DFT results

Co9Sc2Th(01-18) surface [R-3m] by r2SCAN meta-GGA -> work function 3.82 eV